DFT results

F_i point defect near the interface of a-HfO$_2$ on a-InGa$_3$Zn$_2$O$_8$ (defect bonded to 1 Hf and 1 Zn at q = +1 and to 2 Hf and 1 Zn at q = -1, located in amorphous HfO$_2$ 0.1 Å from interface 1) was studied in HISS (remark: one site in one model; involves a charge at which the stack's own anions bond to each other; the same calculation in HSE06 missed its lab check), where its ε(+1/0) − E$_{VBM}$, a-InGa$_3$Zn$_2$O$_8$ equals 1.92 eV.